First-principles data

| Compound | Space group | Functional | Remark | ΔE_mix vs. P3̄m1 ZrMo₂O₈ and P3̄m1 ZrTe₂O₈ [meV atom⁻¹] |
|---|---|---|---|---|
| ZrMoTeO₈ | P3m1, trigonal | HSE06 | doubtful: it includes the strain energy of another functional's geometry | -0.189 |